{"compound": "La-Au-Ag-Pb compound La2Au4AgPb", "space_group": "R-3m, No. 166", "method": "LAK", "average DOS within approximately ±0.2 eV of the Fermi level [states/eV per atom]": 0.377}
{"compound": "orthorhombic perovskite CaVO3", "method": "PBE+U", "formation energy from the elements [eV/atom]": -2.9}
{"compound": "ordered Sb2S1.5Te1.5", "space_group": "C2/m, No. 12", "system": "uniaxially strained by +1.2% along [001]", "method": "LDA", "volume [A^3/atom]": 28}
{"compound": "ordered WS1.5Se0.5", "space_group": "R3m, No. 160", "method": "PBE+D3(BJ)", "harmonic average of the effective mass of holes over crystal directions [m_e]": 0.672}